First-principles data

| compound | system | method | remark | ⁷³Ge isotropic HF parameter a [MHz] | anisotropic ⁷³Ge hyperfine coupling constant b (A∥ = a + 2b) [MHz] |
|---|---|---|---|---|---|
| germanium-I | V_Ge-Ga_Ge associate, at the measured lattice, charge 0, spin 1/2, about Cs symmetry, nucleus: Ge with 3 Ge at 2.47 to 2.48 Å, with the most spin | DD-PBE0 on HSE06 geometries | sensitive to the k-mesh; rough, as it's sensitive to the k-mesh; the isotropic part lacks core polarization | -162 | -13.2 |
| rutile germanium dioxide | Rh_Ge defect, charge 0, spin 1/2, about D2h symmetry, nucleus: Ge with 6 O at 1.88 to 1.91 Å, 3.44 Å from the atom with the most spin, mean of 4 alike | DD-PBE0 on HSE06 geometries | the isotropic part lacks core polarization | 0.52 | -0.04 |